Calculated properties

| crystal | symmetry | system | theory | remark | result |
|---|---|---|---|---|---|
| otherwise clean Ge0.875Sn0.125(001)-(2×1) strained to the Ge lattice constant (−1.9%) | - | reaction Cl* + H* → HCl(g) (recombinative desorption) at neighbouring atoms of two dimers in one row (Ge-Cl and Ge-H), 2.56 nm² surface cell | HSE06-D3(BJ)//r2SCAN+rVV10 | not checked against measurements; a state with two lone dangling bonds may have a lower, spin-polarized form; one random arrangement of the alloy | reaction energy (to the separated products) 1.72 eV; reaction energy (to the adsorbed products, before desorption) 1.41 eV; desorption energy of the gaseous product 0.31 eV |
| corundum (Al2O3) | - | zinc replacing aluminum adjacent to silicon replacing aluminum, charge -1, spin 1/2, about C1 symmetry, nucleus: Si with 3 O at 1.68 to 1.74 Å, part of the defect and with the most spin | r2SCAN on HSE06 geometries | this charge is never the stable one; the isotropic part lacks core polarization | isotropic ²⁹Si hyperfine coupling a -2459 MHz; axial ²⁹Si hyperfine coupling b (A∥ = a + 2b) -47.2 MHz |
| amorphous 2:1:1 indium-gallium-zinc oxide | - | O atom (neighbours Ga at 1.84 Å (which has 5 O), Zn at 1.87 Å (4 O), Zn at 1.89 Å (4 O)), quenched sample no. 6, free of defects, convolved with a 1 eV broadening function, energies calibrated on the observed peak of ZnO | r2SCAN with half a core hole | not checked against measurements; a learned potential made the glass | peak cross-section of the O K-edge absorption (1st of 4 peaks) 1.08 Mb; peak cross-section of the O K-edge absorption (2nd of 4 peaks) 1.02 Mb; peak cross-section of the O K-edge absorption (3rd of 4 peaks) 0.66 Mb; peak cross-section of the O K-edge absorption (4th of 4 peaks) 0.51 Mb |
| AlN(10-10) with all Al on-top sites singly occupied by OH and all N on-top sites by H | - | band of the bend of OH bonded to Al and Mo (mixed with the bend of NH bonded to three Al; one mode per cell) at the reacting site after the step O-H* + MoO2Cl2 → O-MoO2Cl* + HCl, cell area 0.9 nm² | PBEsol | the product may have lower forms | harmonic wavenumber 893 cm-1 |
| m-ZrO2 | - | iridium replacing zirconium, charge +3, spin 2, about C1 symmetry, nucleus: O with 1 Ir at 1.92 Å and 2 Zr at 2.15 to 2.16 Å, 1.92 Å from the atom with the most spin | HSE06 | - | isotropic ¹⁷O hyperfine coupling a -3.21 MHz; axial ¹⁷O hyperfine coupling b (A∥ = a + 2b) -4.97 MHz; quadrupole coupling eQVzz/h of ¹⁷O -5.07 MHz; field-gradient asymmetry η 0.10; net spin on the atom (in its Voronoi cell) 0.146 electrons; net s spin on the atom (in its PAW sphere) 0.002 electrons |
| InAl3As4 | P-43m, no. 215 | phosphorus replacing aluminum, atomically ordered alloy | HSE06 | - | emission width at 300 K (hole capture at charge 0) 0.24 eV |
| intermediate of the gas-phase ligand exchange Sc(Me-amd)Cp2 + SiH3N(CH3)2 → Sc(N(CH3)2)Cp2 + SiH3N(C(CH3)(NCH3))(CH3) | - | singlet, with both the old and the new bonds; Me-amd: N,N'-dimethylacetamidinate | ωB97M-V//ωB97X-D3(BJ) | not checked against measurements | enthalpy at 298 K relative to the separated reactants 20.0 kJ/mol |
| Na adatom on Ta(110) | - | - | r2SCAN+rVV10 | this method missed its lab check on metal adatoms | adsorption energy from the free atom (negative if bound) -2.429 eV |
| Si(111), with one H on each top Si atom | - | etch step (*Si)3Si(OCH3) + HF(g) → (*Si)2SiF(OCH3) + *SiH (HF breaking the Si-Si back bond), 1.15 nm² cell | rev-vdW-DF2//r2SCAN+rVV10 | not checked against measurements | adsorption energy before reaction (negative if bound) -0.44 eV; reaction energy (from the separated reactants to the product) -0.45 eV |
| Mo(110)-(2×1) with 0.5 ML of O in threefold hollow sites | - | intact adsorbed MoOCl4, adsorbed at a surface density of 0.89 × 10¹⁴ per cm² | r2SCAN on r2SCAN+rVV10 geometries | partly dissociated, with a bond stretched by over 18%; at best metastable, as a reacted form is lower | work function with the adsorbate 5.94 eV |
| HfB2 | P6/mmm | cleavage on the (10-10) plane, AlB2-type structure, cut between atomic planes 0.91 Å apart, with Hf outermost on one side and B on the other | r2SCAN | r2SCAN probably overstates the clean faces' magnetism | rigid separation energy (at a rigid opening of 1.05 Å) 4.967 J/m²; rigid separation energy (at a rigid opening of 1.4 Å) 6.210 J/m²; rigid separation energy (at a rigid opening of 1.9 Å) 7.372 J/m²; rigid separation energy (at a rigid opening of 2.6 Å) 8.453 J/m²; rigid separation energy (at a rigid opening of 3.6 Å) 9.244 J/m²; rigid separation energy (rigidly separated, far apart) 9.597 J/m² |
| gaseous Cr(CO)5(CNMe) | - | name: pentacarbonyl(methyl isocyanide)chromium | ωB97M-V//ωB97X-D3(BJ) | not checked against measurements; far from the other functionals; the double hybrid and the other functionals disagree | adiabatic ionization energy 6.92 eV |
| Cl-modified Ge(100) (12.5 Cl atoms/nm² added to the clean p(2×2) buckled-dimer surface) | - | recoil ejection of GeCl2 from the surface, single trajectory, recoil energy 3.313 eV, whole GeCl2 group kicked along the outward surface normal, 2 Ge–Ge bonds to the surface, group's Ge atom 1.46 Å below the topmost atom, 1.28 nm² cell, 0 K | r2SCAN molecular dynamics | - | greatest force pulling the GeCl2 back 2.03 eV/Å; rise of the GeCl2 at the greatest force 0.820 Å; angle of its flight from the normal (as the GeCl2 comes clear) 47 degrees; kinetic energy of its lateral motion (as the GeCl2 comes clear) 0.15 eV; kinetic energy of its rotation and vibration (as the GeCl2 comes clear) 0.06 eV; kinetic energy of the slab (as the GeCl2 comes clear) 0.42 eV |
| bilayer of one H-MoTe2 layer on one polar α-In2Se3-type Ga2S3 layer | - | 1×1 on 1×1 cells, the polar layer strained to fit, the polar layer's dipole away from H-MoTe2, which lies on its sixfold side | rev-vdW-DF2 | not checked against measurements; sensitive to the choice of valence shells | interlayer binding energy 21.37 meV/Å²; interlayer spacing between the facing atomic planes 3.200 Å |
| bare, unpassivated (001) surface of the monoclinic polymorph of HfO2 | - | surface Hf atom (bonded to 6 O; 0.9 Å below the adsorbate-free surface's top heavy atom) beside reacted iPrOH (split into C3H7O (on Hf) and H (on O)), adsorbed at a surface density of 0.95 × 10¹⁴ per cm² | HSE06 ΔSCF on r2SCAN+rVV10 geometries | its lab check passed, but had no case like this; the surface is metastable, as it has a lower form; its calibration, in a metal, may not carry over; other products may be lower; less sure for a transition metal in a compound | core-level Hf 4f7/2 binding energy (from the vacuum level of the adsorbate-free surface, calibrated to one measured line) 22.20 eV |
| decomposition of adsorbed Ir(CH2CHCH2)(CO)3 to adsorbed Ir(CH2CHCH2)(CO)2 and CO over the iridium (211) surface with 7.7 preadsorbed CO per square nanometer | - | surface cell area 1.82 nm² | harmonic transition-state theory on rev-vdW-DF2 | this method missed its lab check on clean surfaces' barriers; an adsorbed state may be short-lived; it may split as it lands; may be too fast, as any rise to the separated fragments isn't counted | log10 of the forward rate constant in s⁻¹ (200 °C) 12.1; log10 of the forward rate constant in s⁻¹ (300 °C) 12.2; log10 of the forward rate constant in s⁻¹ (400 °C) 12.3 |
| (Mg, Ge) co-doped layered hexagonal GaN with 12.5% Mg and 12.5% Ge on the cation sites, layers held flat | - | σ = 0, single SQS configuration, Ga36Mg6Ge6N48 | HSE06 on r2SCAN+rVV10 geometries | not checked against measurements | highest filled level relative to the wurtzite phase's (aligned at the anions) 0.27 eV; lowest empty level relative to the wurtzite phase's (aligned at the anions) 0.05 eV |
| Ni3Al | Pm-3m, no. 221 | L12, (111)[-1-12] shear, remaining stress components relaxed to zero | r2SCAN | the same calculation in PBEsol missed its lab check; in PBEsol an instability sets in before the peak | ideal shear strength (first peak of the true stress) 19.2 GPa |
| α-quartz SiO2 | P3_221, no. 154 | magnesium replacing silicon adjacent to boron replacing silicon, energetically preferred configuration in each charge state | HSE06 | the supercell may bias an open shell's anisotropy; not checked against measurements | transition level above the valence band top at a hydrostatic volume change of -1.5% (-1/-2) 3.429 eV; transition level above the valence band top at a hydrostatic volume change of +1.5% (-1/-2) 3.494 eV; transition level above the valence band top at -2% biaxial strain in the (001) plane (-1/-2) 3.402 eV; transition level above the valence band top at +2% biaxial strain in the (001) plane (-1/-2) 3.485 eV; transition level above the valence band top at -1% strain under uniaxial stress along [100] in the most favourable orientation (-1/-2) 3.448 eV; transition level above the valence band top at +1% strain under uniaxial stress along [100] in the most favourable orientation (-1/-2) 3.487 eV |
| 4H-SiC (P63mc) with Zn on 2.78% of the C sites (1.3×10²¹ cm⁻³) | - | periodic array of neutral dopants, site beside 4 Si (hexagonal), at the undoped r2SCAN lattice, site symmetry 3m, no spin-orbit coupling | LAK on r2SCAN geometries | not checked against measurements; another form is close in energy, and other methods may prefer it; other states lie between the host-like edges | calculated gap between the doped cell's filled and empty bands (at the sampled k-points) 0.054 eV |
| zinc-blende ZnS | F-43m | P on S's site, net spin 1 μB at charge 0 and 0 μB at charge -1 | DD-r2SCAN | such values missed their lab check | emission width at 0 K (electron capture at charge 0) 0.31 eV; emission width at 0 K (hole capture at charge -1) 0.21 eV |
| thermal ABC-type ALD of CoSi2 (A = Co2(CO)8, B = SiCl4, C = H2) on Co/Si-terminated CoSi2(110) | - | doses: 10 Pa for 2 s then 100 Pa for 10 s then 100 Pa for 10 s, with 5 s purges | a mean-field microkinetic model on RPBE//rev-vdW-DF2 (worse than guessing on published processes) | this model missed its lab check; growth from the precursor alone may be false; the model has no sink for the precursor's carbon, so any that stays limits growth; no growth of CoSi2; that may be false, as this functional puts deposition too far uphill | net Co growth per cycle (200 °C) 0.025 atoms/nm²; net Si growth per cycle (200 °C) 0.00 atoms/nm²; net Co growth per cycle (300 °C) 0.049 atoms/nm²; net Si growth per cycle (300 °C) 0.00 atoms/nm² |
| fluorinated MgO(111), with 13.1 bridging F per nm² | - | recoil ejection of MgF3 from the surface, outward-normal kick to the whole MgF3 group incl. shared ligands, 3 Mg-O and 6 F-Mg bonds to the surface, Mg 0.96 Å below the highest atom, 0.91 nm² cell, 0 K, one trajectory, 19.11 eV recoil | r2SCAN molecular dynamics | - | gain in potential energy (at 8.02 fs) 2.36 eV; gain in potential energy (at 16.02 fs) 5.38 eV; gain in potential energy (at 25.92 fs) 7.11 eV; gain in potential energy (at 36.05 fs) 7.45 eV; gain in potential energy (at 47.77 fs) 8.22 eV; gain in potential energy (at 61.13 fs) 11.82 eV |
| the aqueous cleavage of the Sn-O bond of SnF3-OSi(OH)3 (a cluster model of a silicate of Sn) by HF with H3O⁺ | - | 3 further explicit waters, etchant at 1 mol/L, its parts already together, a path on which the metal first binds the new group | r2SCAN-D4/SMD//B3LYP-D4 | this method missed its lab check; the metal has fewer neighbors than in many solids, so may react far more easily than its film; the metal may hold too few waters; ωB97M-V's barriers on metals are below measured ones; forms with a further bridge, which can be much lower, were left out | Gibbs energy barrier at 25 °C (largest rise from the reactants or any minimum reached first) 31.3 kJ/mol; log10 of the Eyring rate per bond in s⁻¹ (25 °C, 1 mol/L of preassociated etchant) 7.3 |
| Ga-Zn-O in the amorphous phase (Ga:Zn at. ratio 1:2) | - | Zn atom (bonded to 4 O; 3.91 Å from the defect) at interstitial H (charge -1; as a hydroxyl; nearest metals Zn at 2.4 Å, Zn at 2.5 Å, Zn at 2.6 Å, Zn at 2.6 Å and Ga at 3.2 Å) | HSE06 on r2SCAN geometries | such values missed their lab check; a learned potential made the glass; metals trap two of the electrons, and in HSE06 such forms are almost never as stable as charge +1; includes a lasting rearrangement of the glass | quadrupole coupling C_Q of ⁶⁷Zn 25.6 MHz |
| technetium-doped 2H-MoSe2 (P63/mmc) at a doping level of 6.7×10²⁰ atoms/cm³ (4.17% Mo-site substitution) | - | bulk layered, fixed cell of the undoped crystal (r2SCAN+rVV10), periodic neutral dopants, C2v site, SOC excluded | LAK on r2SCAN+rVV10 geometries | not checked against measurements; another form is close in energy, and other methods may prefer it | energy of the conduction valley at 0.25 of the way from K to H relative to the band edge (undoped host) 0.172 eV; change on doping in the energy of the conduction valley at 0.25 of the way from K to H relative to the band edge -0.002 eV; depth of the valence valley at K below the valence band edge (undoped host) 0.313 eV; change on doping in the depth of the valence valley at K below the valence band edge -0.006 eV |
| antipolar orthorhombic (Pbca) Hf0.5Zr0.5O2 with Al on 3.12% of the cation sites and H on 1.56% of the anion sites | - | stress-free, one quasi-random Zr16Hf15AlO63H cell | PBEsol | not checked against measurements | energy relative to the polar Pca21 phase -7.7 meV per formula unit |
| alpha-quartz GeO2 | - | silicon replacing germanium adjacent to silicon replacing germanium, charge 0, C1 symmetry, local vibrational mode: the 7th highest of 16, shared by the defect's Si and Si, in a phonon gap | r2SCAN | its lab check passed, but had no case like this | isotope shift of the harmonic wavenumber (³⁰Si in place of ²⁸Si at both of the defect's Si) -15.8 cm-1; isotope shift of the harmonic wavenumber (¹⁸O in place of ¹⁶O at an O 1.62 Å from the defect's Si) -6.4 cm-1 |
| B substituting for Si near the interface between HfO2 and Si(001) | - | 0.0 Å deep in a-HfO2 from interface 1 (top (001) surface of Si) | HISS | one site in one model; shallow levels aren't counted; includes a wider rearrangement of the stack | stable charge with the Fermi level at the VBM of Si 1 e; stable charge with the Fermi level at the CBM of Si -1 e |
| BN | F-43m, no. 216 | nitrogen vacancy defect adjacent to beryllium replacing boron, charge +2, atom: Be with 3 N at 1.57 to 1.58 Å, part of the defect | r2SCAN | - | Bader charge of Be (ground state) 1.66 e |
| zinc blende SiGe | - | selenium replacing silicon, an ordered alloy, charge +1, spin 1/2, about Td symmetry, nucleus: Ge with 4 Si at 2.40 Å, 3.78 Å from the atom with the most spin, mean of 12 alike | r2SCAN on HSE06 geometries | - | net spin on the atom (in its Voronoi cell) 0.009 electrons |
| zinc blende ZnTe | - | hydrogen interstitial adjacent to aluminum replacing zinc, energetically preferred configuration in each charge state | r2SCAN | the pair may not be bound; not checked against measurements | transition level above valence band (+2/0) 0.15 eV; pressure coefficient of the transition level's height above the valence band (+2/0) -71 meV/GPa; pressure coefficient of the transition level's depth below the conduction band (+2/0) 172 meV/GPa |